First-principles data

Calculations on an F atom (bonded to Si of the surface; one of 2 alike) of reacted SF6 (split into F4S (with no bond to the surface) and 2 × F (on Si)) on Si(100)-(2×1), with one F on each dimer atom (coverage 0.85 per nm²) with r²SCAN on r²SCAN+rVV10 geometries (remark: other products may be lower) yield a Bader charge of F (ground state) of -0.84 e, a Bader charge of F (with the core hole, counting its charge) of -0.04 e and an adsorbate's gain of Bader electrons with the core hole (which overstates the charge transfer) of 0.20.
Calculations on an F atom (in C4F5; bonded to C; one of 4 alike) of reacted hexafluorobutadiene (split into C4F5 (on Hf and O) and F (on Hf)) on surface-fluorinated monoclinic HfO2(001) bearing 7.6 bridging fluorine atoms per square nanometer (coverage = 0.95/nm2) with r²SCAN on r²SCAN+rVV10 geometries (remark: one of several forms of this termination; the surface is metastable, as it has a lower form; other products may be lower) yield a Bader charge of F (ground state) of -0.65 e, a Bader charge of F (with the core hole, counting its charge) of 0.07 e, an adsorbate's gain of Bader electrons with the core hole (which overstates the charge transfer) of 0.21 and a range of the initial-state F 1s shifts over the like atoms (highest less lowest) of 0.21 eV.
With r²SCAN on r²SCAN+rVV10 geometries, we obtain for an F atom (in F5W; bonded to W; F-W 1.90 Å; one of 4 alike) of the adsorbed product of the step WF6 → WF5* + F* on clean InP(110) (coverage = 0.68/nm2) (remark: the product may have lower forms) a Bader charge of F (ground state) of -0.68 e and a range of the initial-state F 1s shifts over the like atoms (highest less lowest) of 0.34 eV.
Calculations on F in an interstitial position (F_i) in TiTaN2 in No. 141 (most stable site, F next to 1 Ti and 2 Ta and 4 N, host N displaced off the lattice sites) with r²SCAN (remark: the real crystal is probably full of vacancies, unlike this ideal one) yield a Bader charge of F of -0.83 e and a Bader volume of F of 8.6 Å³.
With r²SCAN, we obtain for Cd on Ga's site next to F on N's site in wurtzite GaN in P63mc (charge -1, atom: F with 2 Ga at 1.88 to 2.03 Å and 1 Cd at 2.24 Å, part of the defect) a Bader charge of F (ground state) of -0.83 e.